Simulation summary

* LaRhO$_{3}$ (#62): HSE06 calculated band gap 2.13 eV [experimental value: band gap = 1.6 eV]
* Rb$_{2}$YAcS$_{4}$ (#10): HSE06 calculated band gap 3.40 eV